First-principles data

With PET-MAD-S 1.6 (machine-learned potential), we obtain for Cd2NF (11-20) [R-3m] (6.9 Å slab) a surface energy σ of 1.05 J/m².

Calculations on a (11-20) film of BAlN2 (about 9 Å thick (on the ordered crystal's own axes)) with PBEsol yield a lattice constant a of 4.675 Å, a lattice constant b of 4.942 Å, an average distance from each atom to its closest neighbor of 1.594 Å and an out-of-plane distance between the outermost atoms of 7.429 Å.

Calculations on ordered Ge0.5Si0.5O2 (110) [I41md] (8.6 Å slab) with PBE0 yield a valence band maximum below the vacuum level of 10.20 eV.

Calculations on a sheet of 2H-WTe2 [P63/mmc] (4L) with LDA yield an energy of cleavage of 0.36 J/m².

Calculations on ordered Ga0.125Al0.875 [R-3m] with TPSS yield a DOS within ~0.4 eV of EF of 0.378 states/eV per atom.

With PBE, we obtain for the Pd-Au compound PdAu3 [C2/m] a lattice constant a of 9.565 Å, a lattice constant b of 2.966 Å, a c lattice constant of 9.907 Å, a D_calc of 16.80 g/cc, an average distance from each atom to its closest neighbor of 2.863 Å and a conventional unit-cell parameter β of 101.1 deg.

Calculations on the iron nickel boride FeNiB [Fmmm] with PBEsol yield an atomic volume of 8.6 Å³ per atom.

Calculations on the (111) surface of L12 ScIr3 [Pm-3m] (4.5 Å film) with PBE yield an E_vac − EF of 4.05 eV.

Calculations on the aluminum nitride AlN with PBE+D3 yield a theoretical widest band gap in the vicinity of the Fermi level of 4.358 eV and a theoretical occupied-unoccupied gap of 4.358 eV. In the lab, AlN (P63mc) shows a band gap of 6.2 eV (2H, 300 K).

With PET-MAD-S 1.6 (machine-learned potential), we obtain for In substituting for Pb in PbCdSSe [R3m] (1 in 7) a ΔE_sub of 0.62 eV.

Calculations on the (001) surface of In [I4/mmm] (9.1 Å film) with optB88-vdW yield an E_vac − EF of 3.77 eV. When In (I4/mmm) is measured, the work function is 4.09 eV (polycrystal, photoelectric effect).

Calculations on the lead silicide PbSi3 [R3m] with PBEsol yield a lattice constant a of 4.074 Å and a c lattice constant of 20.23 Å.